Simulation summary

r2SCAN+rVV10 gives the antipolar Pbca phase of HfO$_2$ with Ba substituted on 3.12% of the cation sites and 1.56% of the O sites vacant for charge compensation (polar-phase (001) in-plane lattice, ε$_∥$ = +2%, this phase in its lowest-energy epitaxial orientation, single quasirandom Hf$_{31}$BaO$_{63}$ supercell) a mean Bader charge of Ba of 1.54 e, a mean Bader charge of Hf of 2.73 e and a mean Bader charge of O of -1.37 e.
r2SCAN+rVV10 predicts that barium-doped tetragonal ZrO$_2$ (space group P42/nmc) with Ba on 3.12% of its cation sites and compensating vacancies on 1.56% of its O sites (polar-phase (001) in-plane lattice, ε$_∥$ = -2%, this phase in its lowest-energy epitaxial orientation, single quasirandom Zr$_{31}$BaO$_{63}$ supercell) has a mean Bader charge of Ba of 1.53 e, a mean Bader charge of Zr of 2.69 e and a mean Bader charge of O of -1.35 e.
r2SCAN+rVV10 predicts that polar orthorhombic (Pca21) Hf0.25Zr0.75O2 with Ba on 6.25% of the cation sites and compensating vacancies on 3.12% of the O sites (stress-free, one quasi-random Zr23Hf7Ba2O62 cell) has a mean Bader charge of Ba of 1.54 e, a mean Bader charge of Zr of 2.68 e, a mean Bader charge of Hf of 2.72 e and a mean Bader charge of O of -1.35 e.
r2SCAN+rVV10 gives barium-doped tetragonal ZrO$_2$ (space group P42/nmc) with Ba on 6.25% of its cation sites and compensating vacancies on 3.12% of its O sites (polar-phase (111) in-plane lattice, ε$_∥$ = 0%, this phase in its lowest-energy epitaxial orientation, single quasirandom Zr$_{30}$Ba$_2$O$_{62}$ supercell) (remark: the tetragonal cell is distorted, and is tetragonal only on average) a mean Bader charge of Ba of 1.54 e, a mean Bader charge of Zr of 2.69 e and a mean Bader charge of O of -1.35 e.
r2SCAN+rVV10 predicts that monoclinic P21/c Hf$_{0.5}$Zr$_{0.5}$O$_2$ with 6.25% cation-site Ba doping and 3.12% of O sites vacant for charge compensation (σ = 0, single SQS configuration, Hf$_{15}$Zr$_{15}$Ba$_2$O$_{62}$) has a mean Bader charge of Ba of 1.54 e, a mean Bader charge of Hf of 2.71 e, a mean Bader charge of Zr of 2.67 e and a mean Bader charge of O of -1.35 e.